{"formula": "WC", "sg": "P-6m2", "case": "WC-type structure, in uniaxial strain normal to (10-10), lateral lattice held", "xc": "r2SCAN", "length of the most stretched W–C bond at 15% tensile strain [Å]": 2.414, "length of the most stretched W–C bond at 18% tensile strain [Å]": 2.476, "length of the most stretched W–C bond at 21% tensile strain [Å]": 2.550, "length of the most stretched W–C bond at 24% tensile strain [Å]": 2.634, "length of the most stretched W–C bond at 27% tensile strain [Å]": 2.732}
{"formula": "1L In2Se2Te (α-In2Se3 prototype, bottom→top Se-In-Se-In-Te)", "case": "relative to the fourfold-metal-below polar form and on its lattice, a polar AbBaC stacking", "xc": "LDA", "remark": "not checked against measurements; rough, as the gap is nearly or fully closed; the gap closes away from the polar form, so it's sensitive to the k-mesh", "total energy referenced to the polar state [meV per 5-atom cell]": 13.15}
{"formula": "Si-N bond rupture at SiF2-NH in the SiF2NH(SiH2NH) ring by F⁻ in aqueous solution, as a cluster model of SiN_x", "case": "plus 3 explicit H2O, etchant conc. 1 M, proceeding associatively", "xc": "r2SCAN-D4/SMD//B3LYP-D4", "remark": "this method missed its lab check; no saddle was found, so a constrained structure stands in for it", "Gibbs free energy change from the isolated reactants to transition state 3 (silicon–nitrogen bond scission) at 25 °C [kJ/mol]": -8.9}
{"formula": "the reaction SiH3N(CH3)2* → SiH2N(CH3)2* + H* on Ru/Si-terminated CsCl-type RuSi(110) precovered with 6.2 CO per nm²", "case": "0.97 nm² cell", "xc": "rev-vdW-DF2", "remark": "this method missed its lab check on clean surfaces' barriers; the surface itself rearranges; an adsorbed state may be short-lived", "barrier height from the adsorbed reactant to the transition state [eV]": 0.60}
{"formula": "clean GaN(10-10) surface", "case": "reaction PH3(g) → PH2* + H* (dissociative adsorption; PH2 goes to the Ga atom and H to the N atom) at two top atoms that face each other across a trough (bare Ga and bare N), in-plane supercell area 1.32 nm²", "xc": "transition-state theory on r2SCAN+rVV10", "remark": "this method missed its lab check on barriers", "common logarithm of the rate constant in s⁻¹ for the adsorbed reactant to cross the barrier at 700 °C": 11.9, "common logarithm of the rate constant in s⁻¹ for the adsorbed reactant to cross the barrier at 900 °C": 12.1, "common logarithm of the rate constant in s⁻¹ for the adsorbed reactant to cross the barrier at 1100 °C": 12.2}
{"formula": "hexagonal La2O3", "sg": "P-3m1", "case": "N on O's site next to Si on La's site, charge +1, spin 1/2, on the O site with 6 La at a mean 2.73 Å, about Cs symmetry, nucleus: La with 6 O at 2.37 to 2.68 Å and 1 N at 2.69 Å, 2.69 Å from the atom with the most spin, mean of 2 alike", "xc": "PBEsol on HSE06 geometries", "remark": "this charge is never the stable one; the isotropic part lacks core polarization", "¹³⁹La isotropic hyperfine coupling constant [MHz]": -17.1, "¹³⁹La dipolar hyperfine term A_dip (A∥ = A_iso + 2A_dip) [MHz]": 3.00}
{"formula": "non-crystalline In–Ga–Zn oxide with [In]:[Ga]:[Zn] = 2:3:1", "case": "O atom (bonded to 2 In and 1 Ga; 3.19 Å from the defect) at an O vacancy with one H 3.4 Å away (charge -1; as H on metal; the missing O was bonded to 2 In, 1 Ga and 1 Zn; the metals nearest to the vacant site are In at 1.5 Å, In at 1.8 Å, In at 2.6 Å, In at 2.8 Å and Ga at 3.4 Å)", "xc": "LAK on r2SCAN geometries", "remark": "such values missed their lab check; a learned potential made the glass; metals trap two of the electrons, and in HSE06 such forms are almost never as stable as charge +1", "¹⁷O quadrupolar coupling constant C_Q [MHz]": 5.51}
{"formula": "chlorine substituting for oxygen in amorphous indium zinc oxide with In:Zn = 1:3", "case": "oxygen position formerly bound to three indium atoms at 2.08, 2.11 and 2.35 Å and one zinc atom at 2.15 Å", "xc": "HISS", "remark": "a learned potential made the glass; not checked against measurements; one site in one model; includes a lasting rearrangement of the glass", "Fermi level, counted upwards from the conduction band minimum, at which the ion takes two electrons and parts into a neutral O vacancy and a distant ion (charge +1) [eV]": 0.04}
{"formula": "intermetallic RuTi", "sg": "Pm-3m", "case": "Sb diffusing by the vacancy mechanism, substituting for Ti, as a complex with a vacant Ti site", "xc": "optB86b-vdW on r2SCAN geometries", "remark": "not checked against measurements; activation energies built on it missed their lab check", "barrier to long-range 3D migration [eV]": 2.69, "energy of the highest solute–vacancy exchange transition state above the lowest-energy solute–vacancy pair [eV]": 2.61}
{"formula": "hydroxylated rutile SnO2(110) at terminal and bridging OH coverages of 4.7 and 4.7 per nm²", "case": "reaction OH* + AcOH → OAc* + H2O (surface group's replacement), in-plane supercell area 1.29 nm²", "xc": "transition-state theory on rev-vdW-DF2//r2SCAN+rVV10", "remark": "not checked against measurements; sensitive to the slab's thickness", "common logarithm of the rate constant in s⁻¹ for the adsorbed reactant to cross the barrier at 300 °C": 3.8, "common logarithm of the rate constant in s⁻¹ for the adsorbed reactant to cross the barrier at 400 °C": 5.0}
{"formula": "rutile germanium dioxide", "case": "complex formed by Ga on the Ge site and Al on the Ge site (Ga_Ge–Al_Ge), energetically preferred configuration in each charge state", "xc": "DD-r2SCAN", "remark": "not checked against measurements", "(0/-) acceptor level above the valence band [eV]": 0.88, "linear pressure coefficient of ε(0/-1) − E_VBM [meV/GPa]": -6, "pressure coefficient of E_C − ε(0/-1) [meV/GPa]": 58}
{"formula": "zinc-blende GaP", "sg": "F-43m", "case": "Cr on Ga's site, charge -1, 4 unpaired electrons, no free-carrier scattering, 1e20 defects/cm³", "xc": "r2SCAN + T-matrix and Boltzmann transport", "remark": "this method missed its lab check on dopants that give free carriers; the defect's scattering is probably a little low; leaves out scattering by the defect's spin or reorientation; rough, as its electronic state depends on the k-points", "average phonon-defect scattering rate at 0.5 THz due to force-constant changes only [ns⁻¹]": 1.0, "average phonon-defect scattering rate at 1 THz due to force-constant changes only [ns⁻¹]": 77, "average phonon-defect scattering rate at 1.5 THz due to force-constant changes only [ns⁻¹]": 200, "average phonon-defect scattering rate at 2 THz due to force-constant changes only [ns⁻¹]": 140, "average phonon-defect scattering rate at 3 THz due to force-constant changes only [ns⁻¹]": 69}
{"formula": "Pmc2₁ MgZnO2 with an H-for-O substitution level of 1.56% (6.6×10²⁰ cm⁻³)", "case": "ordered alloy, periodic array of neutral dopants, site beside 2 Mg and 2 Zn, at the undoped r2SCAN lattice, site symmetry m, no spin-orbit coupling", "xc": "r2SCAN", "remark": "the same calculation in HSE06 missed its lab check; another form is close in energy, and other methods may prefer it", "calculated ΔE_g on doping (host-like band edges) [eV]": 0.098}
{"formula": "orthorhombic Hf0.5Zr0.5O2(100) film on an amorphous SiO2 substrate", "case": "O atom (bonded to 1 Si at 1.58 Å and 1 Hf at 2.06 Å with an angle of 99°; 6.6 Å from the defect's centre; 0.6 Å into the amorphous SiO2 from the interface) at an O vacancy with added H (charge +1; 0.4 Å into the orthorhombic Hf0.5Zr0.5O2 from the interface) in a stack", "xc": "HSE06 ΔSCF", "remark": "atoms' shifts narrowly missed their lab check; one small model of the interface; the alloy is an ordered stand-in; includes a wider rearrangement of the stack; includes this model's interface dipole", "O 1s binding-energy shift relative to the defect-free orthorhombic Hf0.5Zr0.5O2 mean line [eV]": -0.07}
{"formula": "non-crystalline In–Ga–Zn oxide with [In]:[Ga]:[Zn] = 1:3:2", "case": "O atom (bonded to 2 Ga and 1 Zn; 3.59 Å from the defect) at interstitial H (charge -1; as a hydroxyl; nearest metals Ga at 2.4 Å, Ga at 2.7 Å, Ga at 2.7 Å, In at 2.7 Å and In at 2.8 Å)", "xc": "r2SCAN", "remark": "not checked against measurements; a learned potential made the glass; metals trap two of the electrons, and in HSE06 such forms are almost never as stable as charge +1; without the cell's charged background, about 0.2 eV higher per unit of positive charge; with the core hole its sign may differ", "ΔE_B(O 1s, initial state) with respect to the pristine-film O average [eV]": 0.10, "defect-induced initial-state shift in the O 1s binding energy of the same atom [eV]": -0.35}
{"formula": "ligand substitution reaction [Rh(H2O)6]³⁺ + C2H3N3 → [Rh(C2H3N3)(H2O)5]³⁺ + H2O in water", "case": "ligand, in any protonation state: 1,2,4-triazole", "xc": "r2SCAN-D4/SMD//B3LYP-D4 with 12 explicit outer waters", "remark": "the same calculation in ωB97M-V/SMD missed its lab check; the method's mean absolute error on like measurements is 2.9 log units", "log K for binding at 25 °C": 10.4}
{"formula": "SrF2 surface with (111) orientation", "case": "reaction SrI* + F* + HI(g) → SrI2* + HF(g) at a top Sr atom (originally bonded to 7 F), 1.29 nm² slab cell", "xc": "RPBE//r2SCAN+rVV10", "remark": "not checked against measurements; a state may be metastable", "reaction energy of the ligand uptake step [eV]": 0.26}
{"formula": "bare anatase TiO2(101)", "case": "surface Ti atom (bonded to 5 O, and to C of the adsorbate; 0.4 Å below the adsorbate-free surface's top heavy atom; one of 2 alike) beside the adsorbed product of the step AlMe2* → AlMe* + Me* (earlier: AlMe3 monomer dissociates at its bond to Me), coverage 0.86 per nm²", "xc": "r2SCAN ΔSCF on r2SCAN+rVV10 geometries", "remark": "its lab check passed, but had no case like this; the product may have lower forms; less sure for a transition metal in a compound", "Ti 2p3/2 relative binding energy (substrate line set to zero) [eV]": -0.59, "initial-state contribution to the substrate-referenced titanium 2p3/2 binding-energy shift [eV]": -0.81, "final-state (screening) contribution to the Ti 2p3/2 binding energy shift from the substrate line [eV]": 0.22}
{"formula": "a shorted capacitor of polar (Pca21) HfO2 (001) between W(110) electrodes", "case": "8 cation planes thick, bcc W strained to fit the film, abrupt single-domain model, polarization counted from cubic fluorite, with 1 O removed for each outermost cation at its top interface, polarized away from the top interface", "xc": "PBEsol on r2SCAN+rVV10 geometries", "remark": "the same calculation in HSE06 missed its lab check", "electron injection barrier at the electrode from which the polarization points away [eV]": 1.45, "electron injection barrier at the electrode to which the polarization points [eV]": 2.06, "E_F − E_V at the interface that the polarisation points away from [eV]": 2.97, "p-type Schottky barrier with polarisation pointing towards the interface [eV]": 2.36}
{"formula": "reaction AlH(CH3)2Cl* + Cu* → AlH(CH3)Cl* + Cu(CH3)* on Al/Cu-terminated η2-CuAl(001) (axes b < c < a)", "xc": "rev-vdW-DF2", "remark": "this method missed its lab check; the saddle is only one stage's, and another may be higher; DFT didn't follow the whole path", "E_TS − E_IS, with the reactants adsorbed separately as the initial state [eV]": 0.76}
{"formula": "α-Al2O3", "sg": "R-3c", "case": "Si on Al's site, net spin 0 μB at charge -1 and 1 μB at charge -2", "xc": "r2SCAN", "remark": "it has rearranged away from the named sites; from an extrapolated curve; such values missed their lab check", "Franck–Condon relaxation energy in charge state -2 after a vertical transition from charge state -1 [eV]": 2.55, "dimensionless Huang–Rhys coupling constant S for the defect relaxing in charge state -2 from its charge -1 geometry": 56}
{"formula": "gaseous In2(C8H15N2)2(Me)4 (C8H15N2 has SMILES CC(C)(C)N=C1CCC[N-]1)", "case": "from the crystal structure (P21/c, Z = 4, primitive cell), Al-analogue packing assumed (hypothetical)", "xc": "rev-vdW-DF2", "permanent dipole moment [D]": 2.69, "average In–N bond length [Å]": 2.241, "average In–C bond length [Å]": 2.186}
{"formula": "C (carbon)", "sg": "Fd-3m", "case": "substitutional O dopant (O_C), charge -1, Cs but nearly C2v symmetry, atom: the defect's O, with 2 C as neighbours", "xc": "PBEsol at r2SCAN's lattice", "highest single-atom vibrational wavenumber with all other atoms frozen [cm^-1]": 818}
{"formula": "4H-silicon carbide", "case": "complex formed by vanadium on the Si site and As on the Si site, 4H polytype, charge +1, spin 1/2, on the hexagonal site of Si and the quasi-cubic site of Si, about Cs symmetry, nucleus: C with 2 Si at 1.90 Å, 1 As at 1.91 Å and 1 V at 2.02 Å, 2.02 Å from the atom with the most spin", "xc": "HSE06", "A_iso(¹³C) [MHz]": -21.2, "axial component b of the carbon-13 hyperfine tensor (A∥ = a + 2b) [MHz]": 0.68, "spin density integrated over the atom's Voronoi cell [electrons]": -0.009, "s contribution to the site's PAW-sphere spin magnetisation [electrons]": -0.003, "PAW-sphere p spin population of the atom [electrons]": -0.019}